Calculated properties

crystal & system & functional & remark & log10 of the rate constant of crossing the barrier in s⁻¹ (25 °C) & log10 of the rate constant of crossing the barrier in s⁻¹ (250 °C) & log10 of the rate constant of crossing the barrier in s⁻¹ (600 °C) \\
\hline
Ti(0001) with 5.1 Cl per nm² on its terrace & etch step *TiCl2 + *Cl → TiCl3(g) (the Ti is an adatom, and takes Cl from the terrace), 1.19 nm² cell & transition-state theory on rev-vdW-DF2//r2SCAN+rVV10 & not checked against measurements; a higher saddle may lie on the way; its electronic state is in doubt; r2SCAN+rVV10's magnetism here may be an artefact; the products lie above the transition state & 8.1 & 10.1 & 11.1 \\